DFT results

compound & space group & method & result \\
\hline
orthorhombic Bi3ScO7 & C2221, no. 20 & r2SCAN & ΔE_f -1.68 eV per atom \\
monoclinic Zn2Ge2As3P & C2, no. 5 & r2SCAN & ε_∞ 12.6; ionic dielectric constant ε_ion 1.61; refractive index (RI) 3.55; n_max − n_min 0.072; below-gap reflectance 0.314; electronic polarisability 33.1 Å³ per formula unit \\